1. FeCoHfSi2 [I-4m2]: HSE06 hybrid DFT density of states within about 0.2 eV of the Fermi energy 0.298 states/eV per atom
2. Ag₈In₃ (100) [No. 12], 13.5 Å thick layer: r2SCAN meta-GGA density of states within about 0.2 eV of the Fermi energy 0.321 states/eV per atom
3. zirconium monogermanide (001) [No. 62], 8.1 Å thick layer: r2SCAN meta-GGA density of states within about 0.2 eV of the Fermi energy 0.525 states/eV per atom
4. YbPb [P4/mmm]: r2SCAN+D3(BJ) (remark: doubtful) density of states within about 0.2 eV of the Fermi energy 0.337 states/eV per atom, ⟨v_F⟩ 10.90 10⁵ m/s
5. YAuCuSi₂, (100)-oriented slab, approximately 10 Å thick, with Ag on the outermost Au sites: DFT (PBEsol) density of states within about 0.2 eV of the Fermi energy 0.380 states/eV per atom
6. CaRuCoAs₂ (100) [No. 119], 7.9 Å thick layer: OFR2 density of states within about 0.2 eV of the Fermi energy 0.654 states/eV per atom
7. Ag₂Cu₇Al₃ (010) [No. 44], 5.5 Å thick layer: HSE06 hybrid DFT density of states within about 0.2 eV of the Fermi energy 0.310 states/eV per atom
8. Y₂CuAs₂ [No. 194]: SOGGA (remark: doubtful) density of states within about 0.2 eV of the Fermi energy 0.350 states/eV per atom
9. ScHfIrPd (110) [No. 216], 6.9 Å thick layer: HSE06 hybrid DFT density of states within about 0.2 eV of the Fermi energy 0.594 states/eV per atom
10. TiRh, (001) film, about 8 Å thick: DFT (PBEsol) density of states within about 0.2 eV of the Fermi energy 0.847 states/eV per atom
11. NiCuTe [F-43m], (110) surface, 6.1 Å film: DFT (PBEsol) density of states within about 0.2 eV of the Fermi energy 0.806 states/eV per atom
12. MoAl₂ (001) [No. 63], 9.2 Å thick layer: SCAN+rVV10 density of states within about 0.2 eV of the Fermi energy 0.653 states/eV per atom
13. Ba₅AuAg₄ (110) [No. 123], 8.5 Å thick layer: DFT (PBEsol) density of states within about 0.2 eV of the Fermi energy 0.954 states/eV per atom
14. TaVGe (010) [No. 62], 6.8 Å thick layer: DFT (PBEsol) density of states within about 0.2 eV of the Fermi energy 0.716 states/eV per atom
15. Pt₂Cu (0001) [No. 194], 19.7 Å thick layer: r2SCAN+D3(BJ)-ATM (remark: doubtful) density of states within about 0.2 eV of the Fermi energy 0.900 states/eV per atom
16. La₃Cu₂Zn (110) [No. 123], 10.3 Å thick layer: rev-vdW-DF2 density of states within about 0.2 eV of the Fermi energy 1.130 states/eV per atom
17. Mg5Pt6In [Immm], (001) surface, 12.5 Å film: DFT (PBEsol) density of states within about 0.2 eV of the Fermi energy 0.371 states/eV per atom
18. Sc₅SnTe₅ (100) [No. 12], 18.4 Å thick layer: r2SCAN meta-GGA density of states within about 0.2 eV of the Fermi energy 0.404 states/eV per atom
19. Ta₂MnFe [No. 123]: rVV10 density of states within about 0.2 eV of the Fermi energy 0.658 states/eV per atom, ⟨v_F⟩ 3.672 10⁵ m/s, spin polarization ratio near the Fermi energy 58.73 %, largest local spin magnetic moment μ_spin 0.969 μ_B
20. PdFeTe2 [P-3m1]: r2SCAN meta-GGA density of states within about 0.2 eV of the Fermi energy 0.613 states/eV per atom, ⟨v_F⟩ 5.249 10⁵ m/s, spin polarization ratio near the Fermi energy -22.13 %, largest local spin magnetic moment μ_spin 3.072 μ_B
21. Ca₂MgPt₂ (100) [No. 71], 4.3 Å thick layer: HSEsol (remark: doubtful) density of states within about 0.2 eV of the Fermi energy 0.418 states/eV per atom
22. Ti₂MnFe [No. 225]: rev-vdW-DF2+SOC density of states within about 0.2 eV of the Fermi energy 0.758 states/eV per atom, largest local spin magnetic moment μ_spin 0.433 μ_B, maximum absolute local orbital moment 0.016 μ_B
23. TaPd₂Zn, (110)-oriented slab, approximately 8 Å thick, with Rh on the outermost Pd sites: DFT (PBEsol) density of states within about 0.2 eV of the Fermi energy 0.758 states/eV per atom
24. V₄W (112̄0) [No. 166], 8.5 Å thick layer: optB86b-vdW density of states within about 0.2 eV of the Fermi energy 1.314 states/eV per atom